First-principles data

According to PBEsol, substitutional Hf on the Y site in B2 YIn (1 in 16) has a DOS near EF (about ±0.4 eV) of 0.616 states/eV per atom. At the r2SCAN level, a neutral Ga vacancy (site 1 of 3) in Y2Ir3PdGa4 intermetallic (space group No. 115) (30-atom cell) shows a DOS near EF (about ±0.4 eV) of 0.467 states/eV per atom. According to r2SCAN, Sr2Pd4P3Sb (space group P-4m2) has a DOS near EF (about ±0.4 eV) of 0.463 states/eV per atom. At the r2SCAN level, a neutral Ba vacancy in barium gold tin arsenide Ba2Au3Sn4As (space group No. 115) (30-atom cell) shows a DOS near EF (about ±0.4 eV) of 0.423 states/eV per atom. According to PBEsol, a neutral Sb vacancy in Zr4Sb2AsP (space group No. 164) (32-atom cell) has a DOS near EF (about ±0.4 eV) of 0.399 states/eV per atom. According to r2SCAN, a neutral Ba vacancy in BaSrBiF2 (space group I4mm) (25-atom cell) has a DOS near EF (about ±0.4 eV) of 0.178 states/eV per atom. According to r2SCAN, HfTaW2Si2 (space group Fmm2) has a DOS near EF (about ±0.4 eV) of 0.622 states/eV per atom. At the PBEsol level, substitutional Ag on the Ir site (next to 8 Cu, 2 Ir and 2 Pt) in Ir3PtCu4 intermetallic (space group No. 12) (8.33% Ag) shows a DOS near EF (about ±0.4 eV) of 1.020 states/eV per atom. According to BEEF-vdW, substitutional N on the O site (site 4 of 4) in barium niobium oxide Ba2Nb5O9 (space group No. 123) (1 in 18) has a DOS near EF (about ±0.4 eV) of 0.217 states/eV per atom. At the HSE06 level, a neutral Ba vacancy in BaMgAl2Si (space group Imm2) (25-atom cell) shows a DOS near EF (about ±0.4 eV) of 0.238 states/eV per atom. At the r²SCAN+rVV10 level, Li substituting for Si in Hf5Si3 (space group P63/mcm) (1 in 12) shows a DOS near EF (about ±0.4 eV) of 0.492 states/eV per atom. According to r²SCAN+SOC, substitutional Rh on the Si site in hafnium silicide Hf3Si2 (space group No. 127) (1 in 12) has a DOS near EF (about ±0.4 eV) of 0.658 states/eV per atom. At the LAK level, substitutional C on the B site in nickel boride NiB (space group No. 63) (25% C) shows a DOS near EF (about ±0.4 eV) of 0.383 states/eV per atom. At the LDA level, a neutral Nb vacancy in niobium vanadium phosphide NbVP (space group No. 157) (27-atom cell) shows a DOS near EF (about ±0.4 eV) of 0.798 states/eV per atom. According to r2SCAN, a neutral Sr vacancy (site 2 of 3) in Sr7Au3 (space group P63mc) (40-atom cell) has a DOS near EF (about ±0.4 eV) of 0.760 states/eV per atom. According to PBEsol, substitutional Ti on the Nb site in NbFeIr2 intermetallic (space group No. 123) (1 in 8) has a DOS near EF (about ±0.4 eV) of 0.783 states/eV per atom, a spin polarization near EF of -30.64 %, a total spin moment per cell of 8.683 Bohr magnetons and a maximum site-projected spin moment of 1.397 Bohr magnetons. According to r2SCAN, the calcium zirconium platinum germanide Ca2ZrPt3Ge4 (space group No. 115) has a DOS near EF (about ±0.4 eV) of 0.418 states/eV per atom. According to BLYP, substitutional Ge on the Cr site in C15 NbCr2 (space group No. 227) (1 in 16) has a DOS near EF (about ±0.4 eV) of 1.050 states/eV per atom. At the optB88-vdW level, NbMo2Se2Te4 (space group No. 156) shows a DOS near EF (about ±0.4 eV) of 0.501 states/eV per atom. According to HSE06, a neutral N interstitial in PtNi6Ge (space group P-6m2) (24-atom cell) has a DOS near EF (about ±0.4 eV) of 0.310 states/eV per atom, a spin polarization near EF of -15.06 %, a total spin moment per cell of 10.86 Bohr magnetons and a maximum site-projected spin moment of 0.883 Bohr magnetons. According to HSE06, substitutional Ba on the Sr site in strontium copper oxide SrCu2O3 (space group No. 59) (1 in 8) has a DOS near EF (about ±0.4 eV) of 0.232 states/eV per atom. At the rVV10 level, a neutral S vacancy (site 2 of 5) in Ta2W3S5Se5 (space group No. 8) (30-atom cell) shows a DOS near EF (about ±0.4 eV) of 0.359 states/eV per atom. According to HSE06, W substituting for Ti (site 2 of 2) in Ta5Ti3C8 (space group C222) (1 in 6) has a DOS near EF (about ±0.4 eV) of 0.248 states/eV per atom. At the HSE06 level, Pd2Au8Al intermetallic (space group No. 12) shows a DOS near EF (about ±0.4 eV) of 0.279 states/eV per atom.